Calculated properties

Formula, Space group, Method, Remark, Electronic DOS in a window of about ±0.2 eV centered on the Fermi energy [states/eV per atom]
Na2TcF6, P-3m1, r2SCAN meta-GGA, "doubtful: the average over energy may be far from the value at the Fermi level itself, and can even change the other way", 1.601